The 237Np Mössbauer parameters of Np2H2I3Cl [#156] was studied in r2SCAN+rVV10, where its mean isomer shift against NpAl2 equals 29 mm/s.